Simulation summary

| Formula | Space group | System | Theory | Theoretical electronic band gap [eV] |
|---|---|---|---|---|
| orthorhombic Ga₄InP₃Sb₂ | No. 44 | ε_[001] = -0.8%, uniaxial | PBEsol0 | 1.34 |